First-principles data

Calculations on the reaction O-H* + Ti(NMe2)4 → O-Ti(NMe2)3* + HNMe2 (first ligand exchange) on hydroxylated anatase TiO2(001) with 4.7 terminal OH/nm² (1.28 nm² surface cell) with r2SCAN+rVV10 yield a Ti–O distance for the bond formed in the reaction, in the product of 2.01 Å.